According to DFT-HSE06, intermetallic HfPtNi2Al4 (R3m) has a density of states within about 0.2 eV of the Fermi energy of 0.402 states/eV per atom.
At the DFT-r2SCAN level, intermetallic Zr2CdAl (P4/mmm) (in the unit cell of Zr2ZnAl) shows a density of states within about 0.2 eV of the Fermi energy of 0.791 states/eV per atom, an average band velocity magnitude at EF of 3.541 10⁵ m/s, a shear modulus (VRH average) of 49.97 GPa, a VRH-averaged elastic modulus E of 133.7 GPa, an elastic constant C11 of 158.4 GPa and an elastic constant C12 of 118.4 GPa.
According to DFT (LDA), intermetallic YZrCo2 (P4/mmm) has a density of states within about 0.2 eV of the Fermi energy of 0.920 states/eV per atom, an average band velocity magnitude at EF of 2.801 10⁵ m/s and a max. atomic spin moment ms of 0.000 μB.
According to DFT-HSE06, Pt3Se (platinum selenide) (Cmcm) (under 12 GPa pressure) (remark: doubtful: it relaxed to a cell whose proportions differ from the given one's by over 8%) has a density of states within about 0.2 eV of the Fermi energy of 0.293 states/eV per atom.